| Compound | Case | Functional | Remark | Permeation energy barrier ΔE<sub>perm</sub> (top of the easiest pathway through the glass, with the free gas as zero), median value for 5 cells [eV] | Median diffusion activation energy E<sub>D</sub> (5 cells, maximum along the most favourable pathway through the glass, measured from the most stable site) [eV] |
|---|---|---|---|---|---|
| amorphous SiO2 of ordinary density, built by bond switching | one CH4 molecule | r2SCAN on r2SCAN+rVV10 geometries | not checked against measurements; the glass is a bond-switching model | 1.61 | 1.65 |